Formula, Space group, System, Functional, Remark, Energy of formation [eV]
zinc bromide, -, "neutral point defect Va_Zn in a sheet, 36-atom cell, Zn-rich", PBEsol, -, 4.00
F6GaIn2Na, "Fm-3m, No. 225", "neutral point defect In_Ga, 40-atom cell, from the pure elements", HSE06, doubtful: it includes the strain energy of another functional's geometry, 1.05
As2Ga2InSb, "Cm, No. 8", "neutral point defect H_i, 36-atom cell, from the pure elements", r2SCAN+D3(BJ)-ATM, -, 1.63
Zr3AlS, Cmcm, "neutral Al-on-S antisite, 30-atom cell, from the pure elements", r2SCAN, -, 5.06
Mo2RhV3, "P4/mmm, No. 123", "neutral point defect Va_Mo, 24-atom cell, from the pure elements", r2SCAN+D3(BJ), -, 3.43
CMoNNb, "P-6m2, No. 187", "neutral point defect C_N, 32-atom cell, from the pure elements", PET-MAD-S 1.6 (machine-learned potential), -, 1.19
In5SnY2, "Pbam, No. 55", "neutral point defect In_Sn, 32-atom cell, from the pure elements", WC, doubtful: it includes the strain energy of another functional's geometry, 0.11
As2Au3K3, "R-3m, No. 166", "neutral point defect Va_As, 32-atom cell, from the pure elements", r2SCAN, -, 2.53
O8SiZr3, "I-42m, No. 121", "neutral point defect Va_Zr (4-fold site), 24-atom cell, from the pure elements", BLYP, doubtful: it includes the strain energy of another functional's geometry, 15.64
cabriite (CuPd2Sn), -, "neutral point defect H_i, 32-atom cell, from the pure elements", r2SCAN+rVV10, -, 0.03
ordered Rb0.5K1.5AuP, "Pm, No. 6", "neutral point defect Va_P (site 1 of 2), 32-atom cell, from the pure elements", LDA, doubtful: it includes the strain energy of another functional's geometry, 2.92
ordered Ga0.875Al0.125P, "R3m, No. 160", "neutral point defect Va_P (site 1 of 8), 48-atom cell, from the pure elements", LDA, doubtful: it includes the strain energy of another functional's geometry, 3.58
CaCdPH, P63mc, "neutral P vacancy, 32-atom cell, from the pure elements", PBEsol+D3, doubtful: it includes the strain energy of another functional's geometry, 2.93
aluminum sulfide, "I41md, No. 109", "neutral point defect Va_Al, 40-atom cell, S-rich", r2SCAN, -, 1.99
ordered InP0.125As0.75Sb0.125, "Cm, No. 8", "neutral point defect Va_In (site 3 of 8), 32-atom cell, from the pure elements", HSE06, doubtful: it includes the strain energy of another functional's geometry, 4.31
Pt5Rh3, "C2, No. 5", "neutral point defect Va_Pt (next to 8 Pt and 4 Rh), 32-atom cell, Rh-rich", WC, doubtful: it includes the strain energy of another functional's geometry, 1.53
Ag2Al2Cu, "R-3m, No. 166", "neutral point defect Al_Ag, 35-atom cell, from the pure elements", PET-MAD-S 1.6 (machine-learned potential), -, -0.15
Sr5Si2As, I4/mcm, "neutral Si vacancy, 32-atom cell, from the pure elements", r2SCAN+SOC, doubtful: it includes the strain energy of another functional's geometry, 2.29
AuBa5Pd2, "Fmmm, No. 69", "neutral point defect Va_Au, 32-atom cell, from the pure elements", PBEsol, doubtful: it relaxed to a cell whose proportions differ from the given one's by over 8%, 1.72
In8Te3Se3S2, Pm, "neutral S-on-Se antisite (site 3 of 3), 32-atom cell, from the pure elements", HSE06+D3(BJ), doubtful: it includes the strain energy of another functional's geometry, -0.15
LiN4NbSc2, "Fmm2, No. 42", "neutral point defect Va_Li, 32-atom cell, from the pure elements", AM05, doubtful: it includes the strain energy of another functional's geometry, 3.53
InGaAl3Sb5, Imm2, "neutral In-on-Al antisite (site 3 of 3), 50-atom cell, from the pure elements", r2SCAN, -, 0.09
Ge2La6Se3Si, "C2/m, No. 12", "neutral point defect Va_La (next to 1 Ge, 3 Se and 2 Si), 36-atom cell, from the pure elements", r2SCAN, -, 5.56
Ge5Si4Sn3, "Cm, No. 8", "neutral point defect Va_Ge (site 3 of 5), 36-atom cell, from the pure elements", MACE-MPA-0 (machine-learned potential), -, 1.39